Pt7CuAg6 [Amm2, orthorhombic] / r²SCAN / energy relative to the composition-weighted average of Ag3Cu4 and Ag3Pt4 in their I4/mmm forms -44.30 meV atom⁻¹
Y2CaO4 [Fd-3m, cubic] / LDA / atomic volume 15.1 Å^3/atom
tetragonal silicon disulfide / r²SCAN / calculated largest spacing between adjacent energy levels near the Fermi level 3.545 eV / calculated energy separation between the highest filled and lowest empty states 3.545 eV
(100)-oriented SrBa2Ge6 surface [Immm, orthorhombic], 9.3 Å film / r²SCAN / electron work function 3.20 eV
W3V2Nb3 [Cmmm, orthorhombic] / MACE-MPA-0 (machine-learned potential) / formation energy -0.04 eV atom⁻¹
Na3BrI2 [Immm], (001) surface, 13.3 Å film / HSE06 / E_vac − E_VBM 6.43 eV
GaAgMg2Se3S [Cm, monoclinic] / TASK / photon energy at which the absorption coefficient reaches 10 μm⁻¹ 3.781 eV / reflectance at 589 nm 14.06 % / n(589 nm) 2.200 / extinction coefficient at 589 nm 0.000 / n(193 nm) 2.329 / extinction coefficient at 193 nm 0.824
Sn2Ru2LaCa [P4mm, tetragonal], point defect Bi_Sn (site 2 of 2), 1 in 8 / OFR2 (remark: doubtful: it includes the strain energy of another functional's geometry) / substitution energy E_sub 0.29 eV
ordered Mg0.125Zn0.875O [I-42m, tetragonal] / HISS / calculated largest spacing between adjacent energy levels near the Fermi level 3.632 eV / calculated energy separation between the highest filled and lowest empty states 3.632 eV
(001)-oriented perovskite yttrium scandate surface, 10.8 Å film / r2SCAN+D3(BJ) / E_vac − E_VBM 5.82 eV
Fe2Na2OSe2 [I4/mmm, tetragonal] / HSE06 / net magnetic moment μ 1.14 μB per atom
AlMnY3S7 [P63, hexagonal], point defect Bi_S (site 3 of 3), 1 in 14 / PBEsol+SOC (remark: not the ground state) / net μ_spin per cell 8.984 Bohr magnetons / max. atomic spin moment ms 3.970 Bohr magnetons / maximum magnitude of the site-projected orbital moment 0.058 Bohr magnetons
YSi2 [P6/mmm], Na substituting for Si, 6.25% Na / r²SCAN (remark: doubtful) / DOS within ~0.4 eV of EF 0.459 states/eV per atom
(100)-oriented Sr3NaSb2H surface [Immm, orthorhombic], 11.8 Å film / r²SCAN / film thickness measured between the outermost atomic centers 11.03 Å / shortest interatomic distance 2.245 Å
PdNbTaS6 [Cm, monoclinic] / optB88-vdW (remark: doubtful: it includes the strain energy of another functional's geometry) / formation energy -1.00 eV atom⁻¹
TaMo4 [I4/mmm], neutral Mo-on-Ta antisite, 25-atom cell / HSE06 / DOS within ~0.4 eV of EF 0.387 states/eV per atom